Calculated properties

FeTaO<sub>4</sub> (space group #12) by DFT-PBEsol -> ΔH<sub>f</sub> -2.14 eV atom⁻¹
LiNaO (space group #129), -2.4% (001) biaxial strain by GW (G₀W₀@LDA) -> theoretical energy gap 6.17 eV
BeSnCTe (space group #24), at 4.5 gigapascals by DFT-r2SCAN -> unit cell dimension a 5.072 Å, unit-cell edge length b 5.162 Å, c 11.27 Å, density 6.016 g/cm³, mean nearest-neighbour distance 2.121 Å, shortest Te nearest-neighbour distance 2.594 Å
K<sub>2</sub>CrVF<sub>10</sub> (space group #26) by DFT-r2SCAN -> largest atomic spin magnetic moment 2.050 μ_B
rock-salt RbBr (space group Fm-3m), -1.5% biaxial strain in the (110) plane by GW (G₀W₀@PBE) -> theoretical energy gap 6.63 eV [experiment: unstrained RbBr (Fm-3m): band gap = 7.7 eV (single crystal)]
Co<sub>3</sub>Al (space group #164) by DFT-PBE -> net spin moment 0.00 μB per atom
ZnTaSbO<sub>6</sub> (space group #216) by LDA+U -> theoretical energy gap 0.00 eV
SiCO<sub>4</sub> (space group #4) by DFT-PBE -> theoretical energy gap 6.39 eV